First-principles data

At the HSE06 on r²SCAN geometries level, an O atom (bonded to 1 In, 1 Ga and 1 Zn; 2.88 Å from the defect) at interstitial H (charge -1; as H on metal; nearest metals Ga at 1.6 Å, Ga at 2.0 Å, In at 2.6 Å, Zn at 3.5 Å and Zn at 3.5 Å) in amorphous InGaZnO₄ cooled from the melt at 270 K/ps (remark: such values missed their lab check; a learned potential made the glass; usually not the lowest form at this charge) shows a ¹⁷O quadrupolar coupling constant C_Q of -6.13 MHz.